Formula & Symmetry & System & Theory & Remark & Result \\
\hline
ordered Cd$_{0.5}$Zn$_{0.5}$Se & No. 8 & - & PET-OMAD-S+D3(BJ) (machine-learned potential) & - & volume 24 Å³/atom \\
Sb$_2$Te$_3$ & No. 62 & 2D sheet, number of layers: 1 & PBE+D3 & - & ionization energy 4.9 eV \\
TaSi$_2$ & - & (0001) slab, approximately 9 Å thick & PBEsol & - & density of states within about 0.2 eV of the Fermi level 0.741 states/eV per atom \\
WAs(10$\bar{1}$0) surface & No. 186 & 5.2 Å thick layer & r2SCAN+rVV10 & doubtful: it includes the strain energy of another functional's geometry & surface energy 0.7 J/m2 \\